Simulation summary

K2RuSbO6 (R-3) was studied in r2SCAN, where its volume equals 15.0 Å³/atom.

Fe3Br2Cl6 (P1) was studied in r2SCAN, where its largest atomic moment equals 3.73 μB, its magnetisation equals 0.25 T and its lead of parallel spins over the best other order equals -71 meV per magnetic atom.

LiNdPb6 (Fm-3m) (element: Li) was studied in PBEsol, harmonic, where its root-mean-square displacement of Li along one axis at 298 K by PBEsol equals 0.290 Å.

Chevrel-phase PbMo6S8 (compare: mixture) was studied in PBEsol, where its band gap in PBEsol equals 0.00 eV.

Within r2SCAN, CsCu3CdF12 (R-3m) is found to have an energy of formation of -2.00 eV/atom.

Within the RPA on formation and cohesion (on PBEsol's orbitals), NaAlSe2 (I-42d) is found to have a formation energy by the RPA of -1.25 eV per atom and a cohesive energy by the RPA of 3.45 eV per atom.

LuHf2TaO8 (C2) was studied in r2SCAN, where its density equals 10.05 g/cm³ and its cohesive energy equals 7.60 eV/atom.

PbMnO3 (P1) was studied in r2SCAN+rVV10 (remark: the magnetic order is undecided), where its largest atomic moment equals 2.81 μB, its magnetisation equals 0.20 T, its size of the spin polarisation at Fermi level equals 1 % and its lead of parallel spins over the best other order equals -6 meV per magnetic atom.

Within r2SCAN, KV3Te3 (P-1) is found to have a largest atomic moment of 1.78 μB, a magnetisation of 0.00 T and a lead of parallel spins over the best other order of -205 meV per magnetic atom.

Within r2SCAN, Cs3BiF6 (P42/m) is found to have an energy of formation of -2.79 eV/atom.

CaMg3Se4 (P3m1) was studied in r2SCAN, where its net moment equals 0.00 μB/atom.

Within r2SCAN+rVV10, As2S3 (C2) is found to have a calculated band gap of 1.39 eV. In experiments on As2S3 (amorphous), the band gap is 2.4 eV.

Mn2O(PO4) (C2/c) was studied in r2SCAN+U, where its energy of formation equals -2.30 eV/atom.

Within r2SCAN, NbMn3B4 (Pm) is found to have a volume of 9.4 Å³/atom.

hexagonal FeInO3 (P63/mmc) was studied in r2SCAN+U, where its energy of formation equals -1.81 eV/atom.

Ba2Lu2O5 (Cmcm) was studied in HSE06, where its calculated band gap equals 3.96 eV.

Pt4TeSe3 (P-42m) was studied in r2SCAN, where its density equals 10.39 g/cm³, its cohesive energy equals 4.40 eV/atom and its states at Fermi level equals 0.027 per eV per atom.

Within PBE, MnPd3N (Pm-3m) is found to have an energy of formation of 0.19 eV/atom.

Pb2ZnWO6 (R3) was studied in HSE06, where its calculated band gap equals 3.57 eV.

Within r2SCAN, VAlB (Cmcm) (remark: the magnetic order is undecided) is found to have a net moment of 0.08 μB/atom.

Cr2ReOsB2 (Fmm2) was studied in r2SCAN, where its shear modulus equals 157 GPa and its Young's modulus equals 397 GPa.

Within HSE06, Na2H(BH4) (Pc) is found to have a calculated least direct gap of 5.34 eV.

Within HSE06, BaCaP2Se6 (P21) is found to have a calculated band gap of 3.15 eV.

SiAsH (R-3) (start: r²SCAN) was studied in GW (G₀W₀@r2SCAN), where its calculated band gap equals 3.22 eV.